Simulation summary

bare Ru(0001) surface, C atom (bonded to 2 C and 2 Co) of intact adsorbed dicobalt hexacarbonyl tert-butylacetylene, areal coverage of 0.63 per square nanometer
functional: r2SCAN on r2SCAN+rVV10 geometries
remark: partly dissociated, with a bond stretched by over 18%
Bader charge of C (ground state): -0.22 e
Bader charge of C (with the core hole, counting its charge): -1.06 e
adsorbate's gain of Bader electrons with the core hole (which overstates the charge transfer): 0.93

bare Ir(111) surface, C atom (in C5H7O2; bonded to H and 2 C, and to Ir of the surface) of the adsorbed product of the step Cu(acac)2 → Cu(acac)* + acac*, areal coverage of 0.98 per square nanometer
functional: r2SCAN on r2SCAN+rVV10 geometries
remark: the product may have lower forms
Bader charge of C (ground state): -0.09 e
Bader charge of C (with the core hole, counting its charge): -1.10 e
adsorbate's gain of Bader electrons with the core hole (which overstates the charge transfer): 0.78

tetragonal Ta$_{4}$N$_{5}$ in I4/m, C trapped at a vacancy of Ta, C adjacent to 1 N, with N of the host shifted off the regular lattice sites
functional: r2SCAN
Bader charge of C: -0.10 e
Bader volume of C: 9.0 Å³

dimerized Ge(100) (2×1) fully covered by OH/H pairs, one per dimer, with the OH groups in line along one side of the row, C atom (in C4H10AlO; bonded to 3 H and C; one of 2 alike) of the adsorbed product of the step O-H* + AlMe2(OiPr) → O-AlMe(OiPr)* + CH4, areal coverage of 0.78 per square nanometer
functional: r2SCAN on r2SCAN+rVV10 geometries
remark: the product may have lower forms
Bader charge of C (ground state): 0.16 e
Bader charge of C (with the core hole, counting its charge): -1.07 e
adsorbate's gain of Bader electrons with the core hole (which overstates the charge transfer): 0.08

Si(110), with one H on each top Si atom, C atom (in C5H3F6O2; bonded to 2 C and O) of reacted hexafluoroacetylacetone (enol) (turned into C5H3F6O2 (with H from the slab, on Si)), coverage 0.80 per nm²
functional: r2SCAN on r2SCAN+rVV10 geometries
remark: other products may be lower
Bader charge of C (ground state): 0.49 e

bare W(110), C atom (in C6H14N; bonded to H, N and 2 C; one of 2 alike) of the adsorbed product of the step SiH3(NiPr2) → SiH3* + NiPr2*, coverage 0.88 per nm²
functional: r2SCAN on r2SCAN+rVV10 geometries
remark: the product may have lower forms
Bader charge of C (ground state): 0.35 e
Bader charge of C (with the core hole, counting its charge): -0.72 e
adsorbate's gain of Bader electrons with the core hole (which overstates the charge transfer): 0.55

clean anatase TiO$_{2}$(101), C atom (bonded to O, and to Ti of the surface) of intact adsorbed CO, areal coverage of 0.86 per square nanometer
functional: r2SCAN on r2SCAN+rVV10 geometries
Bader charge of C (ground state): 1.14 e

α-cristobalite SiO2(101) with 4.9 single silanols per nm², C atom (in C2H7Cl2HfN2; bonded to 3 H and N; one of 2 alike) of the adsorbed product of the step O-HfCl3* + Me2NNH2 → O-HfCl2(NHNMe2)* + HCl (earlier: HfCl4 binds at O-H and loses Cl as HCl), coverage 0.61 per nm²
functional: r2SCAN on r2SCAN+rVV10 geometries
remark: the product may have lower forms
Bader charge of C (ground state): 0.34 e
Bader charge of C (with the core hole, counting its charge): -0.78 e
adsorbate's gain of Bader electrons with the core hole (which overstates the charge transfer): 0.07
range of the initial-state C 1s shifts over the like atoms (highest less lowest): 0.13 eV

bare Mo(110) surface, C atom (bonded to H, 2 C and Ru, and to Mo of the surface; C-C 1.43 to 1.50 Å, C-Ru 2.25 Å, C-surface Mo 2.55 Å) of intact adsorbed (benzene)(1,3-cyclohexadiene)ruthenium, areal coverage of 0.89 per square nanometer
functional: r2SCAN on r2SCAN+rVV10 geometries
remark: partly dissociated, with a bond stretched by over 18%
Bader charge of C (ground state): -0.21 e
Bader charge of C (with the core hole, counting its charge): -1.21 e
adsorbate's gain of Bader electrons with the core hole (which overstates the charge transfer): 0.87

bare Rh(111), C atom (in C5H7O2; bonded to H and 2 C, and to Rh of the surface) of the adsorbed product of the step Cu(acac)2 → Cu(acac)* + acac*, coverage 1.01 per nm²
functional: r2SCAN on r2SCAN+rVV10 geometries
remark: the product may have lower forms
Bader charge of C (ground state): -0.11 e
Bader charge of C (with the core hole, counting its charge): -1.14 e
adsorbate's gain of Bader electrons with the core hole (which overstates the charge transfer): 0.89

bare Cu(111), C atom (bonded to 2 H, N and C; one of 2 alike) of intact adsorbed HNEt2, coverage 1.14 per nm²
functional: r2SCAN on r2SCAN+rVV10 geometries
remark: the hole is probably overscreened in this small cell
Bader charge of C (with the core hole, counting its charge): -0.78 e
adsorbate's gain of Bader electrons with the core hole (which overstates the charge transfer): 0.37

bare cubic TaN(100), distorted, C atom (bonded to H and 2 C; C-C 1.40 to 1.46 Å) of intact adsorbed Pt(MeCp)Me3, coverage 0.65 per nm²
functional: r2SCAN on r2SCAN+rVV10 geometries
remark: the thin slab distorts; the surface is metastable, as it has a lower form; partly dissociated, with a bond stretched by over 18%
Bader charge of C (ground state): -0.07 e
Bader charge of C (with the core hole, counting its charge): -1.24 e
adsorbate's gain of Bader electrons with the core hole (which overstates the charge transfer): 0.65

clean β-Ga$_{2}$O$_{3}$(010) surface, C atom (bonded to 3 H and C) of intact adsorbed EtSH, areal coverage of 0.73 per square nanometer
functional: r2SCAN on r2SCAN+rVV10 geometries
remark: the surface is metastable, as it has a lower form; at best metastable, as a reacted form is lower
Bader charge of C (ground state): -0.01 e
Bader charge of C (with the core hole, counting its charge): -1.13 e
adsorbate's gain of Bader electrons with the core hole (which overstates the charge transfer): 0.16

pristine Cu$_{2}$O (111) facet, C atom (bonded to H and 2 C) of intact adsorbed acetylacetone (enol), areal coverage of 0.81 per square nanometer
functional: r2SCAN on r2SCAN+rVV10 geometries
remark: another termination may be more stable; the surface is metastable, as it has a lower form; includes a rearrangement of the slab
Bader charge of C (ground state): 0.12 e

OH-terminated amorphous Ta$_{2}$O$_{5}$ (4.7 OH nm⁻²), C atom (in C8H20N2OTa; bonded to 2 H, N and C; C-N 1.47 Å, C-C 1.52 Å) of the adsorbed product of the step O-Ta(NtBu)(NEt2)2* + H2O → O-Ta(NtBu)(NEt2)(OH)* + HNEt2 (earlier: Ta(NtBu)(NEt2)3 binds at O-H and loses NEt2 as HNEt2), areal coverage of 0.79 per square nanometer
functional: r2SCAN on r2SCAN+rVV10 geometries
remark: one small patch, and a learned potential made the glass; the surface is metastable, as it has a lower form; the product may have lower forms
Bader charge of C (ground state): 0.41 e
Bader charge of C (with the core hole, counting its charge): -0.73 e
adsorbate's gain of Bader electrons with the core hole (which overstates the charge transfer): 0.09

TiN(111) with a complete NH monolayer at the would-be N positions, C atom (in CH3O3S, which has no bond to the surface; bonded to 3 H and S) of reacted MeSO3H (split into CH3O3S (with no bond to the surface) and H (on N)), areal coverage of 1.08 per square nanometer
functional: r2SCAN on r2SCAN+rVV10 geometries
remark: an idealized termination; other products may be lower
Bader charge of C (ground state): -0.15 e

surface-hydroxylated (0001) α-Al$_{2}$O$_{3}$ (areal density of bridging OH = 15.3 nm⁻²), C atom (in a molecule with no bond to the surface; bonded to N and 3 C; one of 2 alike) of intact adsorbed Mo(NtBu)2(NMe2)2, areal coverage of 0.73 per square nanometer
functional: r2SCAN on r2SCAN+rVV10 geometries
Bader charge of C (ground state): 0.47 e
Bader charge of C (with the core hole, counting its charge): -0.65 e
adsorbate's gain of Bader electrons with the core hole (which overstates the charge transfer): 0.06

pristine (0001) facet of hexagonal-phase La$_{2}$O$_{3}$, C atom (bonded to 3 H and C; one of 2 alike) of intact adsorbed iPrOH, areal coverage of 0.83 per square nanometer
functional: r2SCAN on r2SCAN+rVV10 geometries
Bader charge of C (ground state): 0.04 e
range of the initial-state C 1s shifts over the like atoms (highest less lowest): 0.15 eV

4H-SiC, complex formed by a C antisite on the Si site and Sc at the Si position ($\mathrm{C_{Si}}$–$\mathrm{Sc_{Si}}$), 4H structure, charge state -1, at the silicon site coordinated by 4 carbon atoms at 1.88 to 1.89 Å
functional: r2SCAN
Bader charge of C (one atom 1.1 Å from the defect's centre): -1.88 e
Bader charge of C (one atom 1.5 Å from the defect's centre): 0.09 e
Bader charge of C (mean over 2 atoms 2.3 Å from the defect's centre): -2.02 e
Bader charge of Si (mean over 2 atoms 2.6 Å from the defect's centre): 2.71 e
Bader charge of C (one atom 2.6 Å from the defect's centre): -2.64 e
Bader charge of C (one atom 2.7 Å from the defect's centre): -2.64 e

bare Pt(111) surface, C atom (bonded to 2 H, O and C) of intact adsorbed EtOH, areal coverage of 0.94 per square nanometer
functional: r2SCAN on r2SCAN+rVV10 geometries
Bader charge of C (ground state): 0.37 e
Bader charge of C (with the core hole, counting its charge): -0.61 e
adsorbate's gain of Bader electrons with the core hole (which overstates the charge transfer): 0.35

hydroxylated w-ZnO(0001) with a bridging OH coverage of 5.6 nm⁻², C atom (bonded to H, N and C; one of 2 alike) of intact adsorbed pyridine, areal coverage of 0.92 per square nanometer
functional: r2SCAN on r2SCAN+rVV10 geometries
remark: the slab has an unscreened polarization field; a bond of the surface opens; less sure, as electrons probably drifted into a level that the hole pulls down
Bader charge of C (with the core hole, counting its charge): -0.76 e
adsorbate's gain of Bader electrons with the core hole (which overstates the charge transfer): 0.39

bare Pd(111) surface, C atom (bonded to 3 H and N; one of 8 alike) of intact adsorbed Hf(NMe2)4, areal coverage of 0.95 per square nanometer
functional: r2SCAN on r2SCAN+rVV10 geometries
Bader charge of C (ground state): 0.29 e
Bader charge of C (with the core hole, counting its charge): -0.79 e
adsorbate's gain of Bader electrons with the core hole (which overstates the charge transfer): 0.58
range of the initial-state C 1s shifts over the like atoms (highest less lowest): 0.29 eV

TiSi$_{2}$(001) (Strukturbericht C54, clean surface), C atom (bonded to 2 H, N and C; one of 6 alike) of intact adsorbed Ta(NtBu)(NEt2)3, areal coverage of 0.64 per square nanometer
functional: r2SCAN on r2SCAN+rVV10 geometries
remark: the thin slab distorts; the surface is metastable, as it has a lower form; partly dissociated, with a bond stretched by over 18%; at best metastable, as a reacted form is lower; a bond of the surface opens
Bader charge of C (ground state): 0.34 e
Bader charge of C (with the core hole, counting its charge): -0.76 e
adsorbate's gain of Bader electrons with the core hole (which overstates the charge transfer): 0.55
range of the initial-state C 1s shifts over the like atoms (highest less lowest): 0.24 eV

bare monoclinic HfO2(001), C atom (bonded to H, O and 2 C) of intact adsorbed AlMe2(OiPr), coverage 0.95 per nm²
functional: r2SCAN on r2SCAN+rVV10 geometries
remark: the surface is metastable, as it has a lower form; at best metastable, as a reacted form is lower; a bond of the surface opens
Bader charge of C (ground state): 0.42 e
Bader charge of C (with the core hole, counting its charge): -0.61 e
adsorbate's gain of Bader electrons with the core hole (which overstates the charge transfer): 0.14